DFT results

Task: estimate the GGA-PBEsol result for the (10-10) surface of TiMoSi in P-62m (5.9 Å slab).
Answer: E_surf 2.65 J m⁻²

Q: What does HISS give for the (100) surface of Ba2Mg6In in C2/m (15.9 Å film) (remark: doubtful: it includes the strain energy of another functional's geometry)?
A: The E_surf is 0.47 J m⁻².

Q: What does r²SCAN give for the (11-20) surface of ordered AlP0.75As0.25 in P3m1 (5.8 Å slab)?
A: The E_surf is 0.96 J m⁻².

Q: What does GGA-PBEsol give for the (11-20) surface of Y4SeS2 in R-3m (7.7 Å film)?
A: The E_surf is 1.14 J m⁻².

Task: estimate the GGA-PBEsol result for the (10-10) surface of Sc3Sb2S in P-3m1 (13.6 Å film).
Answer: E_surf 1.31 J m⁻²

Q: What does GGA-PBEsol give for the (11-20) surface of Zr4CN3 in P-3m1 (8.0 Å slab)?
A: The E_surf is 2.89 J m⁻².

Task: estimate the GGA-PBEsol result for the (110) surface of WCr3 in Fm-3m (8.2 Å slab).
Answer: E_surf 3.49 J m⁻²

Q: What does PET-OMat-S (machine-learned potential) give for the (110) surface of Heusler ErAg2In (9.7 Å slab)?
A: The E_surf is 0.93 J m⁻².

Task: estimate the r²SCAN+SOC result for the (100) surface of Cs2TeCl4Br2 in I4/mmm (15.1 Å slab) (remark: doubtful: it includes the strain energy of another functional's geometry).
Answer: E_surf 0.10 J m⁻²

Task: estimate the HSE result for the (100) surface of MnAl3 in P4_2/mnm (15.5 Å slab) (remark: doubtful: it includes the strain energy of another functional's geometry).
Answer: E_surf 1.13 J m⁻²

Q: What does HSE12 give for the (010) surface of HfPd6Zn5 in Cmmm (6.0 Å slab) (remark: doubtful: it includes the strain energy of another functional's geometry)?
A: The E_surf is 1.37 J m⁻².

Q: What does HSE03 give for the (001) surface of Mn2Pd6Ag in C2/m (7.8 Å slab) (remark: not the ground state; doubtful: it includes the strain energy of another functional's geometry)?
A: The E_surf is 1.65 J m⁻².

Task: estimate the LDA result for the (100) surface of Cd4AsSe2I in I-42m (9.3 Å slab) (remark: doubtful: it includes the strain energy of another functional's geometry).
Answer: E_surf 0.46 J m⁻²

Q: What does GGA-PBEsol give for the (010) surface of ScAsTe in Pnma (7.8 Å slab)?
A: The E_surf is 1.04 J m⁻².

Q: What does HSE12s give for the (110) surface of HfNbTi3C5 in I4mm (8.8 Å slab) (remark: doubtful: it includes the strain energy of another functional's geometry)?
A: The E_surf is 1.72 J m⁻².

Task: estimate the PBEsol+D3(BJ)+U result for the (100) surface of MgHgZnS3 in Imm2 (7.9 Å slab) (remark: doubtful: it includes the strain energy of another functional's geometry).
Answer: E_surf 0.65 J m⁻²